Simulation summary

With RPBE, we obtain for a Fe_Al center in Al (space group Fm-3m) (remark: the same calculation in PBEsol missed its lab check) a triply degenerate eigenvalue of the elastic dipole tensor (> 0 for dilatation of the crystal) of -5.5 eV.
Calculations on In on C's site in C (space group Fd-3m) (in its lowest form at each charge) with DFT (r2SCAN) yield an isotropic elastic dipole in charge state -1 with the Fermi level at the VBM (positive for lattice expansion) of 47.2 eV.
With DFT (r2SCAN), we obtain for a Ga_Mo center in body-centered cubic Mo (remark: the same calculation in PBEsol missed its lab check) a triply degenerate eigenvalue of the elastic dipole tensor (> 0 for dilatation of the crystal) of -2.4 eV.
With RPBE, we obtain for a Si_Cu center in Cu (space group Fm-3m) (remark: the same calculation in PBEsol missed its lab check) a triply degenerate eigenvalue of the elastic dipole tensor (> 0 for dilatation of the crystal) of 0.2 eV.
With DFT (r2SCAN), we obtain for an Al_i center in Si-I (charge-state-specific ground-state geometry) an isotropic elastic dipole in charge state +2 with the Fermi level at the VBM (positive for lattice expansion) of 7.3 eV.
With RPBE, we obtain for a V_Ni center in fcc Ni (remark: this method missed its lab check) a triply degenerate eigenvalue of the elastic dipole tensor (> 0 for dilatation of the crystal) of -4.3 eV.
Calculations on a Zn_Si center in zinc-blende SiGe (space group F-43m) (ordered phase of the alloy, minimum-energy defect configuration at each q) with DD-r2SCAN (remark: not checked against measurements) yield an isotropic elastic dipole in charge state -2 with the Fermi level at the VBM (positive for lattice expansion) of 1.6 eV.
With DFT-PBEsol, we obtain for a Nb_Ir center in fcc Ir (remark: this method missed its lab check) a triply degenerate eigenvalue of the elastic dipole tensor (> 0 for dilatation of the crystal) of 6.2 eV.
With DFT (r2SCAN), we obtain for an Au_Ni center in B2 NiAl (remark: not checked against measurements) a triply degenerate eigenvalue of the elastic dipole tensor (> 0 for dilatation of the crystal) of 9.7 eV.
With DD-r2SCAN, we obtain for a C_Ge center in diamond-cubic Ge (charge-state-specific ground-state geometry) a one third of the trace of the isotropic elastic dipole tensor, Tr(P)/3, in the 0 charge state (positive if the defect expands the lattice) of -12.4 eV.
Calculations on a F_N center in rock-salt ZrN (space group Fm-3m) with DFT (r2SCAN) (remark: not checked against measurements) yield a triply degenerate eigenvalue of the elastic dipole tensor (> 0 for dilatation of the crystal) of 6.5 eV.
Calculations on an Au_Ru center in B2 RuAl with DFT-PBEsol (remark: not checked against measurements) yield a triply degenerate eigenvalue of the elastic dipole tensor (> 0 for dilatation of the crystal) of 4.3 eV.
With DFT (r2SCAN), we obtain for a Ru_Rh center in fcc Rh (remark: the same calculation in PBEsol missed its lab check) a triply degenerate eigenvalue of the elastic dipole tensor (> 0 for dilatation of the crystal) of -0.4 eV.
With DFT (r2SCAN), we obtain for interstitial Al in 3C-SiC (space group F-43m) (in the lowest form on its migration path) (remark: not checked against measurements) an isotropic elastic dipole in charge state +3 with the Fermi level at the VBM (positive for lattice expansion) of 16.3 eV.
Calculations on a Si_P center in zinc-blende InP (charge-state-specific ground-state geometry) with hybrid DFT (HSE06) yield an isotropic elastic dipole in charge state -1 with the Fermi level at the VBM (positive for lattice expansion) of 2.1 eV.
With hybrid DFT (HSE06), we obtain for a Li_Ga center in zinc-blende GaAs (space group F-43m) (charge-state-specific ground-state geometry) an isotropic elastic dipole in charge state -2 with the Fermi level at the VBM (positive for lattice expansion) of -0.1 eV.
Calculations on a Cr_B center in BN (space group F-43m) (charge-state-specific ground-state geometry) with hybrid DFT (HSE06) (remark: not checked against measurements) yield an isotropic elastic dipole in charge state +1 with the Fermi level at the VBM (positive for lattice expansion) of 23.4 eV.
Calculations on an Ag_Mg center in MgO (space group Fm-3m) (charge-state-specific ground-state geometry) with DFT (r2SCAN) (remark: the supercell may bias an open shell's anisotropy; not checked against measurements) yield an isotropic elastic dipole in charge state +1 with the Fermi level at the VBM (positive for lattice expansion) of 6.5 eV.
Calculations on an Al_Si center in CaF2-type CoSi2 with RPBE (remark: not checked against measurements) yield a triply degenerate eigenvalue of the elastic dipole tensor (> 0 for dilatation of the crystal) of 3.6 eV.
Calculations on a Ga_Au center in face-centered cubic Au with DFT (r2SCAN) (remark: the same calculation in PBEsol missed its lab check) yield a triply degenerate eigenvalue of the elastic dipole tensor (> 0 for dilatation of the crystal) of -1.5 eV.
With RPBE, we obtain for a Cd_Ti center in rock-salt TiC (space group Fm-3m) (remark: not checked against measurements) a triply degenerate eigenvalue of the elastic dipole tensor (> 0 for dilatation of the crystal) of 11.3 eV.
Calculations on a Pt_Ag center in Ag (space group Fm-3m) with RPBE (remark: the same calculation in PBEsol missed its lab check) yield a triply degenerate eigenvalue of the elastic dipole tensor (> 0 for dilatation of the crystal) of -2.1 eV.
With RPBE, we obtain for a Sb_Ta center in bcc Ta (remark: the same calculation in PBEsol missed its lab check) a triply degenerate eigenvalue of the elastic dipole tensor (> 0 for dilatation of the crystal) of 3.4 eV.
Calculations on a Mo_Sc center in L12 Al3Sc (space group Pm-3m) with DFT-PBEsol (remark: not checked against measurements) yield a triply degenerate eigenvalue of the elastic dipole tensor (> 0 for dilatation of the crystal) of -5.7 eV.